Simulation summary

Within DFT-LDA, BeSnPAs [I212121] is found to have an electron band mass of 0.30 mₑ. monoclinic ZrTeS$_4$ [P2/m] was studied in r2SCAN+D3(BJ) (remark: doubtful), where its electron band mass equals 0.51 mₑ. rhombohedral NbLiS$_3$ [R3c] was studied in r2SCAN meta-GGA, where its electron band mass equals 0.73 mₑ. Within r2SCAN meta-GGA, monoclinic GaSc$_3$Ca$_2$Te$_8$ [Pm] is found to have an electron band mass of 0.71 mₑ. orthorhombic SnCa$_2$Se$_2$S [Imm2] was studied in DFT (PBEsol) (remark: doubtful), where its electron band mass equals 0.15 mₑ. rhombohedral ZrLa$_2$CaO$_6$ [R3] was studied in DFT (PBEsol), where its electron band mass equals 1.04 mₑ. Within DFT (PBEsol), monoclinic MgB$_2$Se$_3$S [Cm] is found to have an electron band mass of 0.52 mₑ. tetragonal VGaLi$_2$O$_4$ [I$\bar{4}$] was studied in TASK (remark: doubtful), where its electron band mass equals 2.34 mₑ. Within optB88-vdW, monoclinic BiCaS$_2$Br [C2/m] is found to have an electron band mass of 0.37 mₑ. Within DFT (PBEsol), tetragonal KCsSe [P4$_2$/mmc] is found to have an electron band mass of 0.33 mₑ. tetragonal ZrLi$_4$S$_4$ [I$\bar{4}$2m] was studied in r2SCAN meta-GGA, where its electron band mass equals 0.77 mₑ. Within DFT (PBEsol), trigonal V$_2$BaF$_6$ [P$\bar{3}$1m] (remark: not the ground state) is found to have an electron band mass of 0.61 mₑ. Within rSCAN, tetragonal TaRbAs$_2$ [I$\bar{4}$2d] is found to have an electron band mass of 0.52 mₑ. Within PBEsol+U, orthorhombic VAlO$_4$ [Cmcm] is found to have an electron band mass of 2.20 mₑ. Within r2SCAN+D4, monoclinic Al$_2$Na$_2$OSe$_3$ [C2] is found to have an electron band mass of 0.27 mₑ. trigonal Pb$_2$MgSSe$_2$ [P$\bar{3}$m1] was studied in DFT (PBEsol), where its electron band mass equals 0.24 mₑ. tetragonal WZn$_3$N$_4$ [I$\bar{4}$2m] was studied in r2SCAN meta-GGA, where its electron band mass equals 0.66 mₑ. Within HSE06 hybrid DFT, rhombohedral AgLaSeTe [R$\bar{3}$m] is found to have an electron band mass of 0.59 mₑ. rhombohedral Zn$_2$Cd$_2$MgO$_5$ [R3m] was studied in DFT (PBEsol) (remark: doubtful: the gap is so narrow that the bands may be inverted), where its electron band mass equals 0.09 mₑ. trigonal SnNaAs [P3m1] was studied in DFT (PBEsol), where its electron band mass equals 0.22 mₑ. rhombohedral Ag$_3$Na$_3$Sb$_2$ [R$\bar{3}$m] was studied in PBEsol+D3 (remark: doubtful: the gap is so narrow that the bands may be inverted), where its electron band mass equals 0.14 mₑ. Within r2SCAN meta-GGA, triclinic In$_4$AlGaP$_2$Sb$_4$ [P1] is found to have an electron band mass of 0.04 mₑ. Within v2-sregTM, monoclinic BiYK$_2$Te$_4$ [P2/m] (remark: doubtful) is found to have an electron band mass of 0.25 mₑ. Within mBJ, hexagonal Zn$_2$Rb$_2$AsSb [P$\bar{6}$m2] is found to have an electron band mass of 0.12 mₑ. tetragonal AlGaSrS$_4$ [P4/nbm] was studied in PBEsol+D3, where its electron band mass equals 0.35 mₑ. orthorhombic GeAl$_2$O$_4$ [Ama2] was studied in DFT (PBEsol) (remark: doubtful), where its electron band mass equals 1.13 mₑ. Within AM05, triclinic In$_2$MgSeSTe$_2$ [P1] is found to have an electron band mass of 0.16 mₑ. tetragonal CdNaRbSe$_2$ [I$\bar{4}$m2] was studied in r2SCAN meta-GGA, where its electron band mass equals 0.21 mₑ. Within r2SCAN+SOC, HfPt2Se5Te [Cm] (remark: doubtful) is found to have an electron band mass of 0.83 mₑ. rhombohedral Al$_2$In$_3$P$_2$As$_3$ [R3m] was studied in r2SCAN meta-GGA, where its electron band mass equals 0.08 mₑ. Within DFT-LDA, monoclinic NbBiBa$_2$O$_6$ [C2/m] is found to have an electron band mass of 0.45 mₑ. Within DFT (PBEsol), KNa2H3 [Immm] is found to have an electron band mass of 0.74 mₑ.